Simulation summary

When Sr<sub>3</sub>CoN<sub>3</sub> (space group P6<sub>3</sub>/m, #176) (absolute temperature 300 K) is calculated with DFT (r2SCAN), the cubic forces at classical thermal displacements percent of harmonic is 19, the four phonon percent of heat carrying phonons scattering is 5 and the tunnelling percent of conductivity is 3. When gadolinium oxide chloride (space group P4/nmm, #129) (absolute temperature 600 K) is calculated with DFT (r2SCAN), the cubic forces at classical thermal displacements percent of harmonic is 18, the four phonon percent of heat carrying phonons scattering is 16 and the tunnelling percent of conductivity is 8. When Ba<sub>3</sub>TiSn<sub>2</sub>O<sub>9</sub> (space group P-3m1, #164) (absolute temperature 600 K) is calculated with DFT (r2SCAN), the cubic forces at classical thermal displacements percent of harmonic is 21, the four phonon percent of heat carrying phonons scattering is 11 and the tunnelling percent of conductivity is 21. When Mo<sub>2</sub>Ga<sub>2</sub>C (space group P6<sub>3</sub>/mmc, #194) (absolute temperature 300 K) is calculated with DFT (r2SCAN), the cubic forces at classical thermal displacements percent of harmonic is 16, the four phonon percent of heat carrying phonons scattering is 10 and the tunnelling percent of conductivity is 1.